Computed values

* ordered In0.1875Ga0.75Al0.0625 in P4/mmm, #123: r²SCAN mean atomic volume 20 Å3/atom
* ordered Sr0.5Ca0.5S in P4/nmm, #129: r2SCAN+rVV10 Pugh ratio (K/G) 1.48, longitudinal sound velocity vL 5.90 km s⁻¹, transverse acoustic velocity 3.52 km s⁻¹, average speed of sound 3.89 km s⁻¹, Debye temp. 396 K, minimum lattice thermal conductivity 0.84 W/(m K)
* AuNi5Se8 in F-43m, #216: r²SCAN ωp 2.79 eV, √⟨v_F²⟩ 3.15 ×10⁵ m/s, resistivity–mean free path product (ρλ) 23.0 ×10⁻¹⁶ Ω m², current spin polarisation P 58 %
* CuAm3GeS7 in P63: r²SCAN worst-axis resistivity scaling figure of merit ρ0 × λ 571 ×10⁻¹⁶ Ω m², current spin polarisation P 100 %
* GaZn2Sc2 in Cmmm, #65: r²SCAN magnitude of the Zn quadrupole coupling constant 17.5 MHz, highest ν_NQR(Zn) 4.91 MHz, EFG tensor eigenvalue Vzz for Ga 6.15 ×10²¹ V/m², electric field gradient asymmetry η at the gallium nucleus 0.98, magnitude of the Ga quadrupole coupling constant 25.4 MHz, highest ν_NQR(Ga) 14.6 MHz
* Y2B5 in P2_1/c, #14: r²SCAN ωp 2.17 eV, √⟨v_F²⟩ 3.52 ×10⁵ m/s, resistivity–mean free path product (ρλ) 39.4 ×10⁻¹⁶ Ω m², lowest plasma frequency ωp 1.98 eV, maximum plasma frequency 2.27 eV, ρλ along the most favorable axis 35.4 ×10⁻¹⁶ Ω m²
* Mn3VP4O16 in Pm, #6: r2SCAN+U V magnetic moment 1.48 Bohr magnetons
* PtPdTi in Pnma, #62: r²SCAN elastic constant C11 242 GPa, elastic constant C12 171 GPa, elastic constant C13 164 GPa, elastic constant C22 317 GPa, elastic constant C23 140 GPa, elastic constant C33 313 GPa